Simulation summary

Within HSE06, chalcopyrite CuGaTe2 (I-42d) is found to have a heat of formation of -0.43 eV per atom. Experimentally, CuGaTe2 (I-42d) has a formation enthalpy of -168.2 kJ/mol.